Computed values

HSE06 on r²SCAN+rVV10 geometries run on a free-standing (010) film of 6 cation layers cut from monoclinic (P21/c) HfO2, with 1 × (O added as a peroxide) on each face per 26 Å² cell (remark: not checked against measurements; the k-mesh can miss a band edge) finished: mean ionization potential (IP) of the top and bottom surfaces = 9.03 eV, electron affinity averaged over both surfaces = 3.45 eV, computed E_g (counting any surface states) = 5.59 eV
HSE06 on r²SCAN+rVV10 geometries run on vacuum-separated ZrO2 (111) slab containing 2 cation layers and constructed from the monoclinic structure (space group P21/c), clean slab (remark: not checked against measurements; the k-mesh can miss a band edge) finished: mean ionization potential (IP) of the top and bottom surfaces = 7.79 eV, electron affinity averaged over both surfaces = 2.32 eV, computed E_g (counting any surface states) = 5.47 eV